Simulation summary

Compound; Symmetry; System; Theory; Remark; Result; experiment
hexagonal Mn3PbGe2; P6/mmm; -; DFT (PBEsol); doubtful; MAE per atom (> 0 for easy axis) -0.089 meV per atom; -
TaMnIrNi; Pmmm; -; DFT (PBEsol); doubtful; "MAE per atom (> 0 for easy axis) -0.250 meV per atom; magneto-crystalline anisotropy energy (MAE) per volume (positive values favour an easy axis) -3.044 MJ/m³"; -
orthorhombic WRuCoAl; Pmmm; -; DFT-LDA; -; "MAE per atom (> 0 for easy axis) 0.206 meV per atom; magneto-crystalline anisotropy energy (MAE) per volume (positive values favour an easy axis) 2.532 MJ/m³; M_orb for the most magnetic atomic species 0.102 μB; VRH Poisson's ratio 0.372; longitudinal sound velocity vl (polycrystalline) 5.524 km/s; polycrystalline shear wave velocity 2.497 km/s"; -
PtCo2Pd; P3m1; -; DFT-LDA; doubtful; "MAE per atom (> 0 for easy axis) 0.189 meV per atom; magneto-crystalline anisotropy energy (MAE) per volume (positive values favour an easy axis) 2.410 MJ/m³"; -
tetragonal Hf5Mn4Fe; P4/mmm; -; DFT (PBEsol); doubtful; "MAE per atom (> 0 for easy axis) -0.024 meV per atom; magneto-crystalline anisotropy energy (MAE) per volume (positive values favour an easy axis) -0.260 MJ/m³"; -
tetragonal Mn4CoIr3; I4/mmm; -; DFT (PBEsol); doubtful; "MAE per atom (> 0 for easy axis) 0.007 meV per atom; magneto-crystalline anisotropy energy (MAE) per volume (positive values favour an easy axis) 0.081 MJ/m³"; -
rhombohedral MnIr2Al4; R-3m; -; DFT (PBEsol); doubtful; "MAE per atom (> 0 for easy axis) -0.217 meV per atom; magneto-crystalline anisotropy energy (MAE) per volume (positive values favour an easy axis) -2.368 MJ/m³"; -
RhCo2Ni; Pmm2; -0.75% biaxial strain in the (001) plane; DFT (PBEsol); doubtful: the differences between the cells may be largely numerical noise or rounding; "MAE per atom (> 0 for easy axis) -0.016 meV per atom; magneto-crystalline anisotropy energy (MAE) per volume (positive values favour an easy axis) -0.228 MJ/m³"; -
MnPtCu2; P4/mmm; at 10 GPa; DFT-LDA; doubtful; "MAE per atom (> 0 for easy axis) -0.212 meV per atom; magneto-crystalline anisotropy energy (MAE) per volume (positive values favour an easy axis) -2.860 MJ/m³"; -
cubic NbRuCo4; F-43m; +1.5% (111) biaxial strain; DFT-LDA; doubtful; "MAE per atom (> 0 for easy axis) 0.010 meV per atom; magneto-crystalline anisotropy energy (MAE) per volume (positive values favour an easy axis) 0.133 MJ/m³; M_orb for the most magnetic atomic species 0.061 μB; E_strained − E_unstrained 7.070 meV per atom; average in-plane stress (σxx + σyy)/2 (tensile > 0) 6.375 GPa"; -
rhombohedral Sc2FeCo3; R-3m; -0.8% (0001) biaxial strain; DFT-LDA; doubtful; "MAE per atom (> 0 for easy axis) -0.045 meV per atom; magneto-crystalline anisotropy energy (MAE) per volume (positive values favour an easy axis) -0.581 MJ/m³; M_orb for the most magnetic atomic species 0.042 μB; E_strained − E_unstrained 1.568 meV per atom; average in-plane stress (σxx + σyy)/2 (tensile > 0) -2.472 GPa"; -
tetragonal Y2FeAu; P4/mmm; +1.5% (001) biaxial strain; WC; doubtful: differences from other cells or methods may come from unequal k-meshes, smearings or other settings; "MAE per atom (> 0 for easy axis) -0.186 meV per atom; magneto-crystalline anisotropy energy (MAE) per volume (positive values favour an easy axis) -1.430 MJ/m³"; -
tetragonal Co4Pt5Zn; P4/mmm; -; DFT-LDA; doubtful; "MAE per atom (> 0 for easy axis) 0.164 meV per atom; magneto-crystalline anisotropy energy (MAE) per volume (positive values favour an easy axis) 2.046 MJ/m³"; -
Fe3Pd; Immm; -; DFT (PBEsol); doubtful; "MAE per atom (> 0 for easy axis) 0.015 meV per atom; magneto-crystalline anisotropy energy (MAE) per volume (positive values favour an easy axis) 0.200 MJ/m³"; -
orthorhombic VMnIrRh; Pmmm; -; DFT (PBEsol); doubtful; "MAE per atom (> 0 for easy axis) -0.229 meV per atom; magneto-crystalline anisotropy energy (MAE) per volume (positive values favour an easy axis) -2.844 MJ/m³; M_orb for the most magnetic atomic species 0.036 μB; VRH Poisson's ratio 0.258; longitudinal sound velocity vl (polycrystalline) 6.014 km/s; polycrystalline shear wave velocity 3.434 km/s"; -
CoNi4; I4/mmm; on the lattice of RhNi4; DFT (PBEsol); doubtful; "MAE per atom (> 0 for easy axis) 0.007 meV per atom; magneto-crystalline anisotropy energy (MAE) per volume (positive values favour an easy axis) 0.106 MJ/m³"; "unstrained Co0.2Ni0.8 (alloy, Fm-3m): magnetic anisotropy constant = -0.0004 MJ/m³ (293 K, K1; composition in %)"
tetragonal Sc3CoAu2; P4/mmm; -; DFT (PBEsol); doubtful; MAE per atom (> 0 for easy axis) 0.001 meV per atom; -
tetragonal FePt4PdAs; P4/mmm; -; DFT (PBEsol); doubtful; MAE per atom (> 0 for easy axis) -0.302 meV per atom; -
trigonal Fe2Pt7; P-31m; -; DFT (PBEsol); doubtful; "MAE per atom (> 0 for easy axis) -0.494 meV per atom; magneto-crystalline anisotropy energy (MAE) per volume (positive values favour an easy axis) -5.492 MJ/m³"; -
tetragonal MnCoZn2; I4/mmm; P = 6 GPa; DFT (PBEsol); doubtful; "MAE per atom (> 0 for easy axis) 0.091 meV per atom; magneto-crystalline anisotropy energy (MAE) per volume (positive values favour an easy axis) 1.242 MJ/m³"; -
trigonal PdNi2; P-3m1; +0.75% (0001) biaxial strain; DFT (PBEsol); doubtful; "MAE per atom (> 0 for easy axis) 0.103 meV per atom; magneto-crystalline anisotropy energy (MAE) per volume (positive values favour an easy axis) 1.360 MJ/m³"; -
tetragonal MnAu5Ag2; I4/mmm; -; DFT-LDA; doubtful; "MAE per atom (> 0 for easy axis) -0.150 meV per atom; magneto-crystalline anisotropy energy (MAE) per volume (positive values favour an easy axis) -1.501 MJ/m³"; -
tetragonal YCrNi6; P4/mmm; -; DFT (PBEsol); doubtful; "MAE per atom (> 0 for easy axis) 0.000 meV per atom; magneto-crystalline anisotropy energy (MAE) per volume (positive values favour an easy axis) 0.000 MJ/m³"; -
tetragonal Pd6NiAg; P4/mmm; +1% uniaxial deformation along [001], cell otherwise fixed; DFT (PBEsol); doubtful: differences from other cells or methods may come from unequal k-meshes, smearings or other settings; "MAE per atom (> 0 for easy axis) -0.020 meV per atom; magneto-crystalline anisotropy energy (MAE) per volume (positive values favour an easy axis) -0.218 MJ/m³"; -